- ScTaCo2Bi2 (space group Pmn21): SevenNet-0 (machine-learned potential) (remark: without LO-TO splitting) top zone-centre optical mode 206 cm-1
- Sc2N (space group #166): HSE06 theoretical energy band gap 0.0 eV
- 1T-VS2 (space group #164), vanadium-site Te, 11.1% Te doping: rVV10 a-axis length 3.327 Å, lattice constant c 5.756 Å, average distance from the impurity site to the 6 nearest atoms 2.530 Å, lattice volume change on a per-atom basis 4.182 %
- In3AsS3 (space group #8): PBEsol B_0 26 GPa
- CsCaSbCl6(11-20) (space group #149), thickness t = 3.5 Å: HSE06 nearest-neighbor distance averaged over all atoms 2.614 Å, height difference between the highest and lowest nuclei in the film 3.340 Å, smallest interatomic separation 2.463 Å
- TiSi3O8 (space group Pmmm), neutral Si vacancy (site 1 of 3), 36-atom cell: MS-B86bl (remark: doubtful: the moment doesn't fit the electron count, so bands are partly filled on this k-mesh) M_tot per cell 3.852 μ_B, maximum site-projected spin moment 0.480 μ_B
- Zr2WVC4 (space group R3m): r²SCAN near-Fermi-level density of states (DOS, window half-width ≈ 0.2 eV) 0.358 states/eV per atom
- SrNi2Ga9 (space group #191): HSE06 near-Fermi-level density of states (DOS, window half-width ≈ 0.4 eV) 0.276 states/eV per atom